## Li1 Sn1 Te2 Tl1 (space group #12)
r²SCAN+rVV10 results
nearest neighbours (Li–Te): 2.73 Å
nearest neighbours (Sn–Te): 2.93 Å
nearest neighbours (Tl–Te): 3.31 Å

## La8Si5Bi (space group I-4)
r2SCAN results
absorption of a small sphere in water (400 to 700 nm): 14 μm²/μm³
absorption of a small sphere in water (700 to 1350 nm): 5.7 μm²/μm³

## Sb11S18 (space group P1), 121Sb Mössbauer spectrum
r²SCAN+rVV10 results
mean isomer shift against InSb: -5.09 mm/s

## BiUSe4 (space group C2/m)
HSE06 results
computed least direct gap: 1.74 eV

## Co2 Ni3 Te8 (space group #12)
r2SCAN results
electrons per atom (filled shells, Ni 3d): 8.8
band centre from the Fermi level (filled shells, Ni 3d): -2.43 eV
electrons per atom (filled shells, Co 3d): 8.0
band centre from the Fermi level (filled shells, Co 3d): -1.74 eV
electrons per atom (filled shells, Te 5s): 1.9
band centre from the Fermi level (filled shells, Te 5s): -11.77 eV

## Ag2FeSnS4 (space group I-42m)
r2SCAN results
Curie Weiss temperature: -71 K

## pyrochlore lanthanum dititanate (space group #227)
r2SCAN results
bulk over shear modulus: 2.00
longitudinal sound speed: 7.44 km/s
transverse sound speed: 4.07 km/s
mean sound speed: 4.54 km/s
Debye temperature: 577 K
minimum lattice thermal conductivity: 1.6 W/(m K)

## Cs1 Ho1 Te3 Zn1 (space group #63)
HSE06 results
remark: 4f levels left out
computed least direct gap: 2.10 eV
computed band gap with spin-orbit coupling: 1.84 eV
computed least direct gap with spin-orbit coupling: 1.87 eV
expt.: band gap 2.12 eV (orthorhombic, approximate)

## CsSrH2F (space group P4/mmm)
r2SCAN results
field gradient Vzz (Cs): -0.43 ×10²¹ V/m²
field gradient's asymmetry (Cs): 0.00
quadrupole coupling size (Cs): 0.036 MHz
highest NQR line (Cs): 0.008 MHz
field gradient Vzz (Sr): -3.56 ×10²¹ V/m²
field gradient's asymmetry (Sr): 0.00

## Li1 Se2 Sn1 Tl1 (space group #12)
r²SCAN+rVV10 results
electrons per atom (filled shells, Se 4p): 4.7
band centre from the valence band top (filled shells, Se 4p): -2.53 eV

## F6 N1 S2 Sb1 (space group #12)
r²SCAN+rVV10 shifted to the HSE06 gap results
refractive index at long wavelengths: 1.90
electronic permittivity: 3.61
refractive index at 589 nm: 2.06
birefringence at long wavelengths: 0.967
birefringence at 589 nm: 1.290
onset of direct absorption at 1 per μm: 3.45 eV

## Ir2 Mo1 Rh6 (space group #12)
r2SCAN results
bulk modulus: 304 GPa